Q: What does transition-state theory on optB88-vdW//r²SCAN+rVV10 give for the reaction TiBr4 → TiBr3* + Br* at a full inhibitor layer of butanethiol (bound by BuSH → C4H9S* + ½ H2; 5.6 per nm²), less one molecule per cell, on clean TiN(100) surface (1.78 nm² surface unit cell, gas-phase pressure of 10 Pa) (remark: not checked against measurements; an unconfirmed saddle; other bonds change too; the inhibitors move aside, over an unknown barrier; the reference layer relaxed to a lower form; with estimated vibrations)?
A: The log10 of the reverse rate constant in s⁻¹ (400 °C) is 4.5.

Task: estimate the transition-state theory on rev-vdW-DF2//r²SCAN+rVV10 result for (benzene)(1,3-cyclohexadiene)ruthenium adsorbed on a full inhibitor layer of butanethiol (bound by BuSH → C4H9S* + ½ H2; 6.1 per nm²) on bare Cu(111) slab (1.48 nm² surface unit cell, gas-phase pressure of 10 Pa) (remark: not checked against measurements; with estimated vibrations).
Answer: log10 of the equilibrium fractional coverage by the intact molecule, ignoring reactions (250 °C) -11.5

Q: What does transition-state theory on rev-vdW-DF2//r²SCAN+rVV10 give for bis(ethylcyclopentadienyl)ruthenium adsorbed on a full inhibitor layer of benzenethiol (bound by PhSH → C6H5S* + ½ H2; 1.9 per nm²) on bare Ru(0001) slab (in-plane cell area 1.57 nm²) (remark: not checked against measurements; with estimated vibrations)?
A: The Arrhenius activation energy of molecular desorption (250 °C) is 0.58 eV, the log10 of the rate constant of molecular desorption in s⁻¹ (150 °C) is 11.4 and the log10 of the rate constant of molecular desorption in s⁻¹ (250 °C) is 12.7.

Q: What does r²SCAN+rVV10 give for the reaction HfCl4 → HfCl3* + Cl* at a full inhibitor layer of pivalic acid (bound by tBuCOOH + OH* → C5H9O2* + H2O; 3.3 per nm²) on amorphous HfO2 with 6.7 OH per nm² (1.19 nm² cell) (remark: one patch of a glass that a learned potential made)?
A: The Bader charge of the reacting O atom at the transition state is -1.28 e and the Bader charge of the reacting Cl atom at the transition state is -0.74 e.

Q: What does rev-vdW-DF2//r²SCAN+rVV10 give for the reaction O-H* + Hf(NMe2)4 → O-Hf(NMe2)3* + HNMe2 (Hf(NMe2)4 = tetrakis(dimethylamido)hafnium) at a full inhibitor layer of octylphosphonic acid (bound by OctPO3H2 + OH* → PC8H18O3* + H2O; 4.1 per nm²), less one molecule per cell, on amorphous SiO2 with 4.1 OH per nm² (1.45 nm² cell) (remark: not checked against measurements; one patch of a glass that a learned potential made; the reference layer relaxed to a lower form; the slab has a lower form)?
A: The reaction energy (from the separated reactants to the adsorbed products) is -0.35 eV.

Task: estimate the transition-state theory on optB88-vdW//r²SCAN+rVV10 result for the reaction WOCl4 → WOCl3* + Cl* at a full inhibitor layer of butanethiol (bound by BuSH → C4H9S* + ½ H2; 6.1 per nm²), less one molecule per cell, on bare W(110) slab (1.48 nm² surface unit cell, gas-phase pressure of 10 Pa) (remark: not checked against measurements; a lower path may exist; from a constrained structure, not a true saddle; its electronic state is in doubt; the adsorbed precursor is ionized, so this holds only at about one per cell; the inhibitors move aside, over an unknown barrier; the rate leaves out the wait in a deeper state, so may be far too fast; the reference layer relaxed to a lower form; the top may be a constrained point on the way into the layer; with estimated vibrations).
Answer: log10 of the rate constant of the reaction from the adsorbed state in s⁻¹ (400 °C) 9.9